{"compound": "P2S3O2", "space_group": "C2/c, No. 15", "method": "rev-vdW-DF2", "V/N [A^3/atom]": 18.4}